DFT results

We ran DFT-LDA on ZnCd2SSe2 in P3m1 and found that its near-Fermi-level density of states (DOS, window half-width ≈ 0.2 eV) is 0.281 states/eV per atom. When AuRb3C4N4 in R3c, rhombohedral is calculated with DFT (PBEsol), the stiffness matrix element C33 is 27.20 GPa, the stiffness matrix element C44 is 4.54 GPa, the Poisson's ratio ν_H in the Hill approximation is 0.341, the polycrystalline longitudinal elastic wave velocity v_l is 2.345 km/s, the v_t (polycrystal) is 1.151 km/s and the Debye characteristic temperature from elastic data is 137.1 K. When Ga3Co4Mn in R-3m, rhombohedral ((0001) in-plane biaxial strain of -3.6%) is calculated with DFT (PBEsol), the theoretical band gap is 0.00 eV. We ran PET-OMAD-S (machine-learned potential) on InGaBAlSb4 in Pm and found that its isotropic shear modulus μ (Hill approximation) is 25.62 GPa, its aggregate Young's modulus Y (VRH) is 66.34 GPa, its Poisson's ratio ν_H in the Hill approximation is 0.295, its empirical Vickers hardness estimate is 3.868 GPa, its polycrystalline longitudinal elastic wave velocity v_l is 4.025 km/s and its v_t (polycrystal) is 2.171 km/s.